DFT results

Calculations on In3GaN4 (I-42m) with HSE06+D3 yield a calculated band gap E_g of 1.07 eV. Calculations on Be7Al2C2N4 (R-3c) with HSE06 yield a calculated band gap E_g of 4.11 eV. Calculations on lead monosulfide (PbS) (P4/ncc) with r2SCANh yield a calculated band gap E_g of 1.88 eV. In experiments on PbS (Fm-3m), the band gap is 0.41 eV (direct). With HSE06, we obtain for GaTaO3 (Pm-3m) a calculated band gap E_g of 1.64 eV. With DD-RSH-CAM with spin-orbit coupling, we obtain for Zn3Be4O7 (Cmc21) a calculated band gap E_g of 6.87 eV. Calculations on CdZnTe2 (P-4m2) with G0W0 with spin-orbit coupling yield a calculated band gap E_g of 1.80 eV. Calculations on Hf5Ge2Si3O20 (I41/amd) with HSE06 yield a calculated band gap E_g of 7.00 eV. With HSE06, we obtain for Sr3ONF (Pnma) a calculated band gap E_g of 2.92 eV. With HSE06, we obtain for La17GdO24Cl6 (P2/m) a calculated band gap E_g of 3.80 eV. With HSE06 with spin-orbit coupling, we obtain for BaBiSe2F (P4/nmm) a calculated band gap E_g of 0.54 eV. Calculations on RuOsTe4 (P212121) with HSE06 yield a calculated band gap E_g of 1.16 eV. With HSE06, we obtain for YAgHfSe4 (P4122) a calculated band gap E_g of 1.56 eV.